Simulation summary

transition-state theory with Eckart tunneling on PW6B95-D3(BJ)//ωB97X-D3(BJ) run on the gas-phase ligand exchange In(CH3)3 + BCl3 → In(CH3)2Cl + BCl2CH3 (remark: not checked against measurements) finished: log10 k_HPL at 100 °C (k in cm³/molecule/s) = -18.2, log10 k_HPL at 200 °C (k in cm³/molecule/s) = -17.6, log10 k_HPL at 300 °C (k in cm³/molecule/s) = -17.1, log10 k_HPL at 400 °C (k in cm³/molecule/s) = -16.7